Simulation summary

HfNbCN (space group P4/mmm), neutral N vacancy, under +1.5% of biaxial strain in the (001) plane (on the ordered crystal's own axes), 32-atom cell
functional: GGA-PBEsol
average outward displacement of the defect's nearest neighbors: 0.051 angstrom
maximum atomic displacement in the host lattice: 0.070 angstrom

A15 Mo3Al (space group Pm-3n), neutral Al vacancy, 32-atom cell
functional: GGA-PBE
average outward displacement of the defect's nearest neighbors: -0.047 angstrom
maximum atomic displacement in the host lattice: 0.048 angstrom

aluminum arsenide (AlAs) (space group Pa3̄), neutral V_As defect, calculated in a cell of 32 atoms
functional: GGA-PBEsol
average outward displacement of the defect's nearest neighbors: -0.257 angstrom
maximum atomic displacement in the host lattice: 0.714 angstrom

Au₃Ag₃In₂ (space group P2), neutral Ag_Au defect (next to 6 Ag and 6 Au), calculated in a cell of 32 atoms
functional: r²SCAN
average outward displacement of the defect's nearest neighbors: -0.003 angstrom
maximum atomic displacement in the host lattice: 0.028 angstrom